InNF (C2/m) by r²SCAN+rVV10 → hole density of states mass 2.3 m_e, effective density of valence states at 300 K 8.9e+19 per cm³, distance to the next valence band 0.09 eV